formula, symmetry, theory, result, observed
Cs3SbS3, R3c, HSEsol, computed band-gap energy 3.33 eV, -
C40 vanadium disilicide, P6_422, "PBEsol, quasi-harmonic to first order", orientationally averaged linear TEC α at room temperature (GGA-PBEsol) 7.9 ppm/°C; average linear thermal expansion coefficient from 300 to 1000 K calculated with PBEsol 9.1 ppm/°C; average Grüneisen parameter at room temperature (PBEsol) 1.54; isochoric thermal pressure coefficient at room temperature calculated with the PBEsol functional 4.33 MPa/K, linear thermal expansion coefficient = 11.2 10⁻⁶/K (298 K)
lithium phosphorodifluoridate (LiPO2F2), P-42_1m, rev-vdW-DF2, computed difference between the minimum direct gap and the fundamental band gap of the freestanding monolayer 0.12 eV; IP of the freestanding monolayer 8.34 eV; vacuum-level shift from one side of a freestanding layer to the other 0.00 eV; computed bandgap difference ΔE_g (isolated layer minus bulk crystal) 0.19 eV; net sheet magnetisation of a free-standing layer 0 μB per nm², -
Ba3Ni2NbO9, R3m, r²SCAN+U, mass density 6.16 g/cm3, -
Tl2AgCuF6, Fm-3m, r2SCAN, ΔE_f -1.79 eV atom⁻¹, -
AcSiO2N, Cmc2_1, r2SCAN, magnetization M 0.00 μB/atom, -
TaV2B4, Immm, r2SCAN, shear modulus 235.8 GPa; elastic modulus 560 GPa, -
PbLu2O4, Pnma, r2SCAN, mass density 10.29 g/cm3; energy relative to the most stable decomposition products 78 meV atom⁻¹; E_coh per atom 6.30 eV atom⁻¹, -
CrNiP, P-62m, r2SCAN, mass density 6.57 g/cm3; energy relative to the most stable decomposition products 19 meV atom⁻¹; E_coh per atom 4.43 eV atom⁻¹; total DOS at the Fermi energy 0.24 per eV per atom, -
fergusonite lutetium orthoniobate, -, r2SCAN, energy released on reacting with solid Si 1.11 eV per Si atom; first-step mass gain due to Si uptake 15.7 %, -
Ir5Pd2P3, Cmcm, r2SCAN, magnetization M 0.00 μB/atom, -
BaTa2O5F2, I4/mmm, r²SCAN+rVV10, bulk modulus 99 GPa, -